crystal, space group, case, functional, result
Mo-Fe-Ni-Rh compound MoFeNiRh, #119, -, r²SCAN, mean Bader charge (Mo) 0.70 e; mean Bader charge (Fe) 0.32 e; mean Bader charge (Ni) -0.28 e; mean Bader charge (Rh) -0.75 e
Mg4Pd2GeSi, P-6m2, -, r²SCAN, mean interband ε2 from 800 to 2500 nm 15
Nb2FeRuAs2, Pm, -, r²SCAN, volume 16.3 Å³/atom
dicalcium nitride, #164, -, r²SCAN+rVV10, daylight through a 10 nm film 70 %; width of hyperbolic range 1.05 eV; mean interband ε2 from 800 to 2500 nm 0.00
BaVOF4, Fdd2, -, HSE, calculated band gap 4.16 eV
TlMnIO6, P312, -, r²SCAN, hole mass (in the ab plane) 1.5 m_e; hole mass (along c) 0.34 m_e
Sc-Zn-Ga compound Sc3ZnGa2, #164, -, r²SCAN, states at the Fermi level 0.52 per eV per atom
La5Pd5Zn2, C2/m, -, r²SCAN, resistivity times mean free path along worst axis 38.5 ×10⁻¹⁶ Ω m²
Mg-Hf-Zr compound Mg3HfZr, #186, -, r²SCAN, states at the Fermi level 0.66 per eV per atom
Sr2IBrF2, P4mm, -, HSE, calculated least direct gap 5.74 eV; calculated band gap with spin-orbit coupling 5.40 eV; calculated least direct gap with spin-orbit coupling 5.40 eV
scandium ruthenium germanide Sc3Ru2Ge, #123, -, r²SCAN, colour CIELAB (L*) 76; colour CIELAB (a*) 3; colour CIELAB (b*) 4; colour CIELAB (C*) 5
zinc indium fluoride ZnInF3, #63, -, r²SCAN+rVV10, gap slope with pressure -152 meV/GPa; calculated gap slope with log volume 4.48 eV; calculated least direct gap slope with log volume 4.48 eV; hydrostatic bulk modulus 29.5 GPa
yttrium hafnium copper silicide YHf2Cu4Si4, #71, -, r²SCAN, states at the Fermi level 0.38 per eV per atom
strontium magnesium niobate, #164, -, r²SCAN, electron effective mass 0.88 m_e
Pt-Ga-Sn compound Pt6GaSn, #123, Sn-119 Moessbauer spectrometry, r²SCAN, isomer shift against CaSnO3 or SnO2 (Sn) 1.47 mm/s; quadrupole splitting (Sn) -0.15 mm/s; field gradient Vzz (Sn) 1.83 ×10²¹ V/m²; field gradient's asymmetry (Sn) 0.00
Sc4SiCSb, #63, -, r²SCAN, interband ε2 (0.5 eV) 18; interband ε2 (0.75 eV) 18; interband ε2 (1 eV) 21; interband ε2 (1.25 eV) 14; interband ε2 (1.5 eV) 13; interband ε2 (2 eV) 15